Computed values

yttrium metaphosphate (YP3O9) (space group Cc) by r2SCAN meta-GGA => E_form -2.72 eV atom⁻¹